First-principles data

- baddeleyite (ZrO2), S on the O site, Wyckoff 4e, neighbour shell 3 × Zr + 1 × O, d_avg = 2.21 Å: r²SCAN Bader charge on S for defect charge state q = +6 2.59 e, Bader charge on S for defect charge state q = +4 1.19 e, Bader charge on S for defect charge state q = +2 -0.11 e, Bader charge on S for defect charge state q = 0 -1.14 e, Bader charge on S for defect charge state q = -2 -1.27 e
- alpha-Si3N4 (P31c), S on N's site, on the 6c site with 3 Si neighbours at a mean 1.73 Å: r²SCAN (remark: this charge state isn't settled) Bader charge on S for defect charge state q = +1 -1.58 e, Bader charge on S for defect charge state q = -1 -1.54 e, Bader charge on S for defect charge state q = -2 -1.44 e, Bader charge on S for defect charge state q = -3 -1.37 e
- cubic AlSb (F-43m), S on the Sb site: r²SCAN+rVV10 Bader charge on S for defect charge state q = +1 -1.63 e, Bader charge on S for defect charge state q = 0 -1.69 e
- Si2ON2 (Cmc21), S on O's site: r²SCAN Bader charge on S for defect charge state q = 0 -1.48 e, Bader charge on S for defect charge state q = -2 -1.44 e
- h-BN (P63/mmc), S on N's site: r²SCAN+rVV10 Bader charge on S for defect charge state q = +1 -1.38 e, Bader charge on S for defect charge state q = 0 -1.49 e, Bader charge on S for defect charge state q = -1 -1.53 e
- zinc-blende InAs, S on the As site: r²SCAN+rVV10 Bader charge on S for defect charge state q = +1 -0.98 e